Simulation summary

compound; space group; functional; result
triclinic Ag3V4O12; P1; DFT-r2SCAN; "nearest-neighbour bond length d(V–O) 1.62 angstrom; nearest-neighbour bond length d(Ag–O) 2.13 angstrom"
tetragonal TmFe2Ge2; I4/mmm; DFT-r2SCAN; "nearest-neighbour bond length d(Fe–Ge) 2.44 angstrom; nearest-neighbour bond length d(Tm–Ge) 3.00 angstrom"
cubic Ni2TiIn; Fm-3m; DFT-r2SCAN; "nearest-neighbour bond length d(Ni–In) 2.63 angstrom; nearest-neighbour bond length d(Ni–Ti) 2.63 angstrom"
trigonal Ca2Mg12In7; P-3; DFT-r2SCAN; "nearest-neighbour bond length d(Mg–In) 2.92 angstrom; nearest-neighbour bond length d(Ca–In) 3.34 angstrom"
tetragonal Ba5Ga2Sn; I4/mcm; DFT-r2SCAN; "smallest gallium–gallium separation d_min 2.50 angstrom; nearest-neighbour bond length d(Ba–Ga) 3.56 angstrom; nearest-neighbour bond length d(Ba–Sn) 3.71 angstrom"
trigonal In2Sn7; P-31m; DFT-r2SCAN; "smallest tin–tin separation d_min 3.34 angstrom; smallest indium–indium separation d_min 3.36 angstrom; nearest-neighbour bond length d(In–Sn) 3.36 angstrom"
tetragonal La2IrAu3Ga4; P-4m2; DFT-r2SCAN; "nearest-neighbour bond length d(Au–Ga) 2.55 angstrom; nearest-neighbour bond length d(Ir–Ga) 2.55 angstrom; nearest-neighbour bond length d(La–Au) 3.33 angstrom"
Ca2FePtO6; P21/c; r²SCAN+U; "nearest-neighbour bond length d(Fe–O) 1.98 angstrom; nearest-neighbour bond length d(Pt–O) 1.98 angstrom; nearest-neighbour bond length d(Ca–O) 2.31 angstrom"
CsCuAuS2; Cmme; r²SCAN+rVV10; "nearest-neighbour bond length d(Cu–S) 2.29 angstrom; nearest-neighbour bond length d(Au–S) 2.32 angstrom; nearest-neighbour bond length d(Cs–S) 3.55 angstrom"
tetragonal La2YNi2B2N3; I4/mmm; DFT-r2SCAN; "nearest-neighbour bond length d(B–N) 1.45 angstrom; nearest-neighbour bond length d(Ni–B) 2.16 angstrom; nearest-neighbour bond length d(Y–N) 2.40 angstrom; nearest-neighbour bond length d(La–N) 2.52 angstrom"
monoclinic SrYAuSe3; P2_1/m; r²SCAN+rVV10; "nearest-neighbour bond length d(Au–Se) 2.65 angstrom; nearest-neighbour bond length d(Y–Se) 2.85 angstrom; nearest-neighbour bond length d(Sr–Se) 3.10 angstrom"
ZrV14W; Cmmm; DFT-r2SCAN; "smallest vanadium–vanadium separation d_min 2.52 angstrom; nearest-neighbour bond length d(V–W) 2.67 angstrom; nearest-neighbour bond length d(Zr–V) 2.67 angstrom"
orthorhombic Sr3Ru2Sn7; Cmmm; DFT-r2SCAN; "nearest-neighbour bond length d(Ru–Sn) 2.59 angstrom; nearest-neighbour bond length d(Sr–Sn) 3.38 angstrom"
monoclinic C18H10S2; P2_1/c; r²SCAN+rVV10; "nearest-neighbour bond length d(C–H) 1.08 angstrom; smallest carbon–carbon separation d_min 1.36 angstrom; nearest-neighbour bond length d(C–S) 1.72 angstrom"
trigonal CsDyVBr6; P312; r²SCAN+U+rVV10; "nearest-neighbour bond length d(V–Br) 2.66 angstrom; nearest-neighbour bond length d(Dy–Br) 2.79 angstrom; nearest-neighbour bond length d(Cs–Br) 3.56 angstrom"
EuHgPb; P63mc; DFT-r2SCAN; "nearest-neighbour bond length d(Hg–Pb) 3.00 angstrom; nearest-neighbour bond length d(Eu–Hg) 3.27 angstrom"
monoclinic Bi2ZnNiO6; P2_1/c; r²SCAN+U; "nearest-neighbour bond length d(Ni–O) 2.05 angstrom; nearest-neighbour bond length d(Zn–O) 2.08 angstrom; nearest-neighbour bond length d(Bi–O) 2.17 angstrom"
Hf2MoNi; P4/mmm; DFT-r2SCAN; "nearest-neighbour bond length d(Hf–Ni) 2.80 angstrom; nearest-neighbour bond length d(Hf–Mo) 2.82 angstrom"
tetragonal LaNi2SnSb; P4/nmm; DFT-r2SCAN; "nearest-neighbour bond length d(Ni–Sb) 2.52 angstrom; nearest-neighbour bond length d(Ni–Sn) 2.58 angstrom; nearest-neighbour bond length d(La–Ni) 3.31 angstrom"
rhombohedral Cr6GaAs; R-3; DFT-r2SCAN; "smallest chromium–chromium separation d_min 2.44 angstrom; nearest-neighbour bond length d(Cr–As) 2.63 angstrom; nearest-neighbour bond length d(Cr–Ga) 2.63 angstrom"
orthorhombic TaNbNi; Fmmm; DFT-r2SCAN; "smallest nickel–nickel separation d_min 2.43 angstrom; nearest-neighbour bond length d(Ta–Ni) 2.61 angstrom; nearest-neighbour bond length d(Nb–Ni) 2.65 angstrom"
cubic MgHfIrAl; F-43m; DFT-r2SCAN; "nearest-neighbour bond length d(Hf–Ir) 2.77 angstrom; nearest-neighbour bond length d(Ir–Al) 2.77 angstrom; nearest-neighbour bond length d(Mg–Hf) 2.77 angstrom"
tetragonal MoFeNiPt; I-4m2; DFT-r2SCAN; "nearest-neighbour bond length d(Mo–Fe) 2.60 angstrom; nearest-neighbour bond length d(Ni–Pt) 2.60 angstrom"
monoclinic LiSr2Pb2; C2/m; DFT-r2SCAN; "nearest-neighbour bond length d(Li–Pb) 2.87 angstrom; nearest-neighbour bond length d(Li–Sr) 3.46 angstrom; nearest-neighbour bond length d(Sr–Pb) 3.48 angstrom"
orthorhombic Nb5Ru; Cmmm; DFT-r2SCAN; "smallest niobium–niobium separation d_min 2.79 angstrom; nearest-neighbour bond length d(Nb–Ru) 2.79 angstrom"
Ba3WO5Br2; Cmcm; DFT-r2SCAN; "nearest-neighbour bond length d(W–O) 1.74 angstrom; nearest-neighbour bond length d(Ba–O) 2.63 angstrom; nearest-neighbour bond length d(Ba–Br) 3.26 angstrom"
V4NiGeC2; P-6m2; DFT-r2SCAN; "nearest-neighbour bond length d(V–C) 2.00 angstrom; nearest-neighbour bond length d(V–Ni) 2.54 angstrom; nearest-neighbour bond length d(V–Ge) 2.61 angstrom"
La3Pt2Ge4; C2/m; DFT-r2SCAN; "nearest-neighbour bond length d(Pt–Ge) 2.46 angstrom; nearest-neighbour bond length d(La–Ge) 3.23 angstrom"
Hf4GaC2Bi; P-6m2; DFT-r2SCAN; "nearest-neighbour bond length d(Hf–C) 2.27 angstrom; nearest-neighbour bond length d(Hf–Ga) 2.94 angstrom; nearest-neighbour bond length d(Hf–Bi) 3.10 angstrom"
tetragonal BaPd2Zn2; I4/mmm; DFT-r2SCAN; "nearest-neighbour bond length d(Pd–Zn) 2.57 angstrom; nearest-neighbour bond length d(Ba–Pd) 3.43 angstrom"
orthorhombic EuCN2; Pnma; DFT-r2SCAN; "nearest-neighbour bond length d(C–N) 1.23 angstrom; nearest-neighbour bond length d(Eu–N) 2.57 angstrom"
monoclinic Nb4WRh; P2/m; DFT-r2SCAN; "nearest-neighbour bond length d(Nb–W) 2.76 angstrom; smallest niobium–niobium separation d_min 2.78 angstrom; nearest-neighbour bond length d(Nb–Rh) 2.78 angstrom"